1. theta-Al2O3 (C2/m), N(O), charge 0, spin 1/2, on the O site with 3 Al at a mean 1.79 Å, about Cs symmetry, nucleus: O with 3 Al at 1.76 to 1.88 Å, 2.61 Å from the atom with the most spin: PBEsol on HSE06 geometries ¹⁷O hyperfine coupling (Axx + Ayy + Azz)/3 -18.8 MHz, electron–nuclear dipolar coupling constant T for ¹⁷O (A∥ = A_iso + 2T) -12.9 MHz, ¹⁷O CQ 2.49 MHz, atomic spin population (Voronoi partitioning) 0.079 electrons
2. cubic In2O3, N(i), charge +1, spin 1, about C1 symmetry, nucleus: O with 4 In at 2.17 to 2.23 Å, 2.72 Å from the atom with the most spin: DD-PBE0 on HSE06 geometries ¹⁷O hyperfine coupling (Axx + Ayy + Azz)/3 -3.98 MHz, electron–nuclear dipolar coupling constant T for ¹⁷O (A∥ = A_iso + 2T) -2.42 MHz, atomic spin population (Voronoi partitioning) 0.032 electrons
3. alpha-quartz SiO2 (P3221), interstitial Au, charge 0, spin 1/2, about C1 symmetry, nucleus: O with 2 Si at 1.63 to 1.64 Å and 1 Au at 2.33 Å, 2.33 Å from the atom with the most spin: HSE06 (remark: this charge is never the stable one) ¹⁷O hyperfine coupling (Axx + Ayy + Azz)/3 -39.2 MHz, electron–nuclear dipolar coupling constant T for ¹⁷O (A∥ = A_iso + 2T) -5.83 MHz, ¹⁷O CQ -5.31 MHz, η 0.64, atomic spin population (Voronoi partitioning) 0.040 electrons, s-projected spin magnetization within the atom's PAW sphere 0.004 electrons
4. monoclinic ZrO2, N(O)-H(i) complex, charge -1, spin 1/2, on the O site with 3 Zr at a mean 2.09 Å, about C1 symmetry, nucleus: O with 4 Zr at 2.14 to 2.28 Å, 2.21 Å from the atom with the most spin: PBEsol on HSE06 geometries (remark: this charge is never the stable one) ¹⁷O hyperfine coupling (Axx + Ayy + Azz)/3 1.99 MHz, electron–nuclear dipolar coupling constant T for ¹⁷O (A∥ = A_iso + 2T) -4.37 MHz, ¹⁷O CQ -0.40 MHz, atomic spin population (Voronoi partitioning) 0.056 electrons
5. baddeleyite-type HfO2, Au(Hf), charge 0, spin 1/2, about C1 symmetry, nucleus: O with 2 Hf at 2.07 to 2.10 Å and 1 O at 2.36 Å, with the most spin: PBEsol on HSE06 geometries (remark: this charge is never the stable one) ¹⁷O hyperfine coupling (Axx + Ayy + Azz)/3 -25.3 MHz, electron–nuclear dipolar coupling constant T for ¹⁷O (A∥ = A_iso + 2T) -93.0 MHz, ¹⁷O CQ -9.80 MHz, atomic spin population (Voronoi partitioning) 0.619 electrons
6. anatase TiO2 (I4_1/amd), Fe(Ti), charge +1, spin 3/2, about D2d symmetry, nucleus: O with 1 Fe at 1.86 Å and 2 Ti at 2.01 to 2.02 Å, 1.86 Å from the atom with the most spin, mean of 4 alike: r2SCAN on HSE06 geometries (remark: a lower, rearranged state exists; in a test radical the isotropic part was over 25% off the all-electron value) ¹⁷O hyperfine coupling (Axx + Ayy + Azz)/3 -5.80 MHz, electron–nuclear dipolar coupling constant T for ¹⁷O (A∥ = A_iso + 2T) 4.29 MHz
7. monoclinic Ga2O3, P(O), charge +2, spin 1/2, on the O site with 3 Ga at a mean 1.91 Å, about C1 symmetry, nucleus: O with 3 Ga at 1.82 to 1.92 Å, 3.07 Å from the atom with the most spin: DD-PBE0 on HSE06 geometries (remark: this charge is never the stable one) ¹⁷O hyperfine coupling (Axx + Ayy + Azz)/3 -13.2 MHz, electron–nuclear dipolar coupling constant T for ¹⁷O (A∥ = A_iso + 2T) -5.07 MHz, ¹⁷O CQ 6.63 MHz, atomic spin population (Voronoi partitioning) 0.031 electrons
8. ZnO, Sb(Zn), charge +2, spin 1/2, about C3v symmetry, nucleus: O with 4 Zn at 1.97 to 2.05 Å, 3.11 Å from the atom with the most spin: r2SCAN on HSE06 geometries (remark: this charge is never the stable one; in a test radical the isotropic part was over 25% off the all-electron value) ¹⁷O hyperfine coupling (Axx + Ayy + Azz)/3 -11.7 MHz, electron–nuclear dipolar coupling constant T for ¹⁷O (A∥ = A_iso + 2T) -2.84 MHz
9. ZnGaInO4 (P2/m), Hf(In)-O(i) complex, Ga and Zn ordered in rows, charge 0, spin 1/2, on the In site with 6 O at a mean 2.19 Å, about Cs symmetry, nucleus: O with 1 O at 2.02 Å, 1 Zn at 2.07 Å, 1 Hf at 2.08 Å and 1 In at 2.08 Å, part of the defect and with the most spin, mean of 2 alike: HSE06 (remark: this charge is never the stable one) ¹⁷O hyperfine coupling (Axx + Ayy + Azz)/3 -64.6 MHz, electron–nuclear dipolar coupling constant T for ¹⁷O (A∥ = A_iso + 2T) -81.9 MHz, ¹⁷O CQ -5.46 MHz, η 0.33, atomic spin population (Voronoi partitioning) 0.488 electrons, s-projected spin magnetization within the atom's PAW sphere 0.011 electrons
10. bixbyite Y2O3, V(O), charge +1, spin 1/2, about C1 symmetry, nucleus: O with 4 Y at 2.24 to 2.34 Å, 2.31 Å from the atom with the most spin: DD-PBE0 on HSE06 geometries ¹⁷O hyperfine coupling (Axx + Ayy + Azz)/3 -7.54 MHz, electron–nuclear dipolar coupling constant T for ¹⁷O (A∥ = A_iso + 2T) -1.85 MHz, ¹⁷O CQ -0.98 MHz, atomic spin population (Voronoi partitioning) 0.032 electrons
11. sinoite (Si2N2O), Zn(Si), charge -1, spin 1/2, about C1 symmetry, nucleus: O with 2 Si at 1.62 to 1.63 Å, 2.66 Å from the atom with the most spin: HSE06 ¹⁷O hyperfine coupling (Axx + Ayy + Azz)/3 -10.1 MHz, electron–nuclear dipolar coupling constant T for ¹⁷O (A∥ = A_iso + 2T) -3.39 MHz, ¹⁷O CQ -5.23 MHz, η 0.17, atomic spin population (Voronoi partitioning) 0.018 electrons, s-projected spin magnetization within the atom's PAW sphere 0.001 electrons
12. HfZrO4 (Pc), Fe on Hf's site, polar orthorhombic phase, Hf and Zr in alternate (001) planes, charge 0, spin 3, about C1 symmetry, nucleus: O with 1 Fe at 2.07 Å, 1 Hf at 2.11 Å and 2 Zr at 2.13 to 2.25 Å, 2.07 Å from the atom with the most spin: r2SCAN on HSE06 geometries (remark: a lower, rearranged state exists; in a test radical the isotropic part was over 25% off the all-electron value) ¹⁷O hyperfine coupling (Axx + Ayy + Azz)/3 -9.86 MHz, electron–nuclear dipolar coupling constant T for ¹⁷O (A∥ = A_iso + 2T) -2.89 MHz